{"compound": "acetylacetone (enol) adsorbed on α-cristobalite SiO2(101) with 2.4 OSiMe3 and 2.4 OH per nm²", "system": "coverage 0.61 per nm², reacted: C6H11O2 (with CH3 from the surface, on Si), 1 O-H bond opened and 1 O-H bond formed", "method": "ωB97M-V//r2SCAN+rVV10", "remark": "not checked against measurements; one of several forms of this termination; other products may be lower", "adsorption energy of the reacted state relative to the gas-phase molecule (negative if exothermic) [eV]": -1.69}